Calculated properties

With r2SCAN-D4//ωB97X-D3(BJ), we obtain for gaseous Co(HCOO)(CO)2 (remark: the singlet is spin-contaminated, so the true gap may be twice this) a ΔE(triplet → singlet) of 6.0 kJ mol⁻¹.
Calculations on gaseous MoHBr3 with PBE0-D3(BJ)//ωB97X-D3(BJ) (remark: the singlet is spin-contaminated, so the true gap may be twice this) yield a ΔE(triplet → singlet) of 37.4 kJ mol⁻¹.
Calculations on gaseous IrI3 with ωB97M(2)//PBE0-D3(BJ) (remark: a ground state's spin is unsure) yield an E(S=0) − E(S=1) of -6.5 kJ mol⁻¹ and an energy of the quintet relative to the triplet of 30.3 kJ/mol.
Calculations on gaseous PdCp2 with PBE0-D3(BJ) (remark: a ground state's spin is unsure) yield an E(S=0) − E(S=1) of 6.9 kJ mol⁻¹.